Calculated properties

We ran r2SCAN on HfZr3N4 in Cmmm (+2.25% shear strain between [100] and [001]) and found that its electronic DOS in a window of about ±0.2 eV centered on the Fermi energy is 0.325 states/eV per atom, its strain energy Es is 4.300 meV per atom and its stress in shear is 5.125 GPa.
When the Ti-Pt-Co compound Ti2PtCo in P4/mmm is calculated with PBE, the electronic DOS in a window of about ±0.2 eV centered on the Fermi energy is 1.264 states/eV per atom.